Simulation summary

zinc-blende MgSe (F-43m) by hybrid DFT (HSE06) -> calculated band gap E_g 3.65 eV; vs experiment: band gap = 4.05 eV (zinc blende, 300 K)